First-principles data

Within HISS, rhombohedral NiAuIn₂ in R3m (with the lattice vectors of NiAuAg₂) (remark: doubtful) is found to have a density of states within about 0.2 eV of the Fermi level of 0.273 states/eV per atom and a mean Fermi velocity of 9.705 10⁵ m/s.
Within CHGNet 0.3.0 (machine-learned potential), tetragonal SrCaLa₄In₂N₂ in I4/mmm (+3.6% [110] uniaxial strain, lateral dimensions fixed) is found to have a lowest optical phonon at the zone centre (negative if imaginary) of -328.0 cm⁻¹.